Computed values

ionizing collision of an electron with a free Si(CF$_3$)F molecule producing Si(CF$_3$) + F⁺ + 2e / PBE0-D3(BJ)//ωB97X-D3(BJ) (remark: not checked against measurements) / thermodynamic threshold energy at 0 K: 23.47 eV